Simulation summary

Compound & Space group & Case & Method & Remark & Surface energy [J/m2] & experimental value \\
\hline
(001) rock-salt zirconium(IV) carbide surface & - & thickness t = 14.0 Å & PBEsol & - & 1.81 & ZrC (Fm-3m): mean surface energy = 0.9 J/m² \\
CrB-type CaSi & Cmcm & (001) surface, 11.7 Å film & PW91 & doubtful: it includes the strain energy of another functional's geometry & 0.75 & - \\
(11-20) rhombohedral ordered Hg0.5Zn0.5Te surface & R3m & thickness t = 6.6 Å & PET-OMAD-S (machine-learned potential) & - & 0.23 & - \\
(001) orthorhombic As2CoNi surface & Pnnm & thickness t = 3.6 Å & CHGNet 0.3.0 (machine-learned potential) & - & 0.81 & - \\
(100) orthorhombic ordered GaP0.5As0.5 surface & Pmn21 & thickness t = 3.9 Å & revPBE+D3 & doubtful: it includes the strain energy of another functional's geometry & 0.79 & - \\
(11-20) AlCNb2 MAX phase surface & - & thickness t = 6.2 Å & PBE & - & 2.57 & - \\
Al2GaAs3 & P3m1 & (11-20) surface, 6.0 Å film & MACE-MPA-0 (machine-learned potential) & - & 0.63 & - \\
(001) scheelite-type zirconium orthogermanate surface & - & thickness t = 7.9 Å & PBE & doubtful: it includes the strain energy of another functional's geometry & 0.77 & - \\
NiAgCu2 & P21/m & (010) surface, 4.0 Å film & PBEsol & - & 1.71 & - \\
(100) orthorhombic ordered Zr0.5Ti0.5Si surface & Pmn21 & thickness t = 3.7 Å & PBE & - & 1.88 & - \\
(11-20) rhombohedral AuCu3 surface & R-3m & thickness t = 8.1 Å & PBEsol & - & 1.41 & - \\
(010) orthorhombic ordered Sn0.5Si0.5O2 surface & Cmmm & thickness t = 12.9 Å & PBE+D3(BJ) & doubtful: it includes the strain energy of another functional's geometry & 1.44 & - \\
Ti2SiGe & C2/m & (100) surface, 4.4 Å film & PET-MAD-S 1.6 (machine-learned potential) & - & 1.07 & - \\
(010) monoclinic Ge3STe2 surface & Cm & thickness t = 4.0 Å & SevenNet-l3i5 (machine-learned potential) & - & 0.17 & - \\
(010) orthorhombic GeNbSi3W surface & Amm2 & thickness t = 9.2 Å & PBEsol & - & 2.26 & - \\
orthorhombic Sr2Si & Pnma & (010) surface, 10.3 Å film & PET-MAD-S 1.6 (machine-learned potential) & - & 0.68 & - \\